crystal, symmetry, case, theory, remark, result, measured
tetragonal CaBGeP, "P4/nmm, no. 129", -, MACE-MPA-0 (machine-learned potential), -, lowest optical phonon at the zone centre (negative if imaginary) 44.39 cm⁻¹, -
RuPtNi2, R-3m, -, PET-OMat-S (machine-learned potential), -, lowest optical phonon at the zone centre (negative if imaginary) 66.43 cm⁻¹, -
orthorhombic Nb₃TaSb₄, "Pmm2, no. 25", -, MACE-MPA-0+D3(BJ) (machine-learned potential), -, lowest optical phonon at the zone centre (negative if imaginary) 60.19 cm⁻¹, -
rhombohedral ZnGeN₂, "R3m, no. 160", -, optB88-vdW, -, lowest optical phonon at the zone centre (negative if imaginary) 127.8 cm⁻¹, -
LiGa, Fd-3m, -, PET-OMat-S (machine-learned potential), -, lowest optical phonon at the zone centre (negative if imaginary) 166.5 cm⁻¹, -
orthorhombic ReW, "Cmmm, no. 65", "(100) biaxial strain, ε = -2%", r2SCAN, "doubtful: differences from other cells or methods may come from unequal k-meshes, smearings or other settings", lowest optical phonon at the zone centre (negative if imaginary) 102.9 cm⁻¹, -
w-AlN, -, -, LDA, -, lowest optical phonon at the zone centre (negative if imaginary) 238.9 cm⁻¹, -
orthorhombic MoW₃O₁₂, "Pmm2, no. 25", -, MACE-MPA-0 (machine-learned potential), -, lowest optical phonon at the zone centre (negative if imaginary) -83.81 cm⁻¹, -
PbF2, Fm-3m, -, LDA, -, lowest optical phonon at the zone centre (negative if imaginary) 125.6 cm⁻¹; mean electronic relative permittivity 3.458; long-wavelength refractive index (mean over directions) 1.859; birefringence (extraordinary less ordinary index) 0.000, "electronic permittivity 2.9 (fluorite, approximate value), refractive index 1.767 (CaF2 type, at 589 nm)"
hexagonal TaFeN₂, "P6̄m2, no. 187", -, PET-OMat-S (machine-learned potential), -, lowest optical phonon at the zone centre (negative if imaginary) 102.2 cm⁻¹, -
B2NP, P-6m2, -, GFN1-xTB (tight binding), doubtful: it relaxed to a cell whose proportions differ from the given one's by over 8%, lowest optical phonon at the zone centre (negative if imaginary) -473.9 cm⁻¹, -
NbWO5, I4mm, -, CHGNet 0.3.0 (machine-learned potential), -, lowest optical phonon at the zone centre (negative if imaginary) -176.9 cm⁻¹, -